{"formula": "ordered Ge0.125Si0.875C", "sg": "R3m, rhombohedral", "xc": "DFT-PBEsol", "theoretical energy band gap [eV]": 1.55}
{"formula": "CsCl-type NiMn", "case": "+4.5% strain applied along the [111] axis", "xc": "r2SCAN+SOC", "theoretical energy band gap [eV]": 0.00, "observed": "unstrained NiMn (L1_0, P4/mmm): band gap 0 eV (a metal, no gap)"}
{"formula": "ordered Ga1.5Al0.5NSb", "sg": "Cmm2, orthorhombic", "xc": "DFT (LDA)", "theoretical energy band gap [eV]": 0.00}
{"formula": "Nb3V2Cr", "sg": "Cmmm, orthorhombic", "case": "(001) plane strained biaxially by +3.6%", "xc": "HSEsol", "theoretical energy band gap [eV]": 0.00}
{"formula": "NbNiCo4", "sg": "F-43m, cubic", "case": "constrained to the NbIrCo4 lattice", "xc": "DFT-HSE06", "theoretical energy band gap [eV]": 0.00}
{"formula": "Nb3Te", "sg": "Pm-3n, cubic", "xc": "HSE12s+SOC", "theoretical energy band gap [eV]": 0.00, "observed": "band gap 0 eV (A15, a metal, no gap)"}
{"formula": "CaMg2Bi2", "sg": "P-3m1, trigonal", "case": "at 2 GPa", "xc": "DSH", "theoretical energy band gap [eV]": 1.10}
{"formula": "KHI2", "sg": "I4/mcm, tetragonal", "xc": "DD-r2SCANH", "theoretical energy band gap [eV]": 5.96}
{"formula": "B5P2As2Sb", "sg": "Imm2, orthorhombic", "xc": "r2SCAN0+SOC", "theoretical energy band gap [eV]": 1.93}
{"formula": "BaMgPF", "sg": "P4/nmm, tetragonal", "case": "constrained to the BaMgAsF lattice", "xc": "DSH", "theoretical energy band gap [eV]": 3.01}
{"formula": "VMoO2", "sg": "R-3m, rhombohedral", "xc": "DFT-HSE06", "theoretical energy band gap [eV]": 0.00}
{"formula": "Rb4HCl2Br", "sg": "P2/m, monoclinic", "case": "-0.5% strain applied along the [100] axis", "xc": "B1WC", "theoretical energy band gap [eV]": 4.63}